We ran r2SCAN on tetragonal FeGe3Ta4 in I4/mcm, no. 140 and found that its electrons per atom (filled shells, Ta 5d) is 4.2, its band centre from the Fermi level (filled shells, Ta 5d) is -2.70 eV, its electrons per atom (filled shells, Fe 3d) is 6.7, its band centre from the Fermi level (filled shells, Fe 3d) is -3.06 eV, its electrons per atom (filled shells, Ge 4s) is 1.3 and its band centre from the Fermi level (filled shells, Ge 4s) is -10.06 eV.

We ran r2SCAN on rhombohedral AgSc3Zn8 in R3m, no. 160 and found that its unscreened plasma energy of free electrons is 3.23 eV, its least unscreened plasma energy over polarisations is 2.76 eV, its lowest plasmon is 12.59 eV, its plasmonic quality −ε1/ε2 at 633 nm is 0.60, its sunlight absorbed by an opaque piece is 36 % and its daylight through a 10 nm film is 29 %.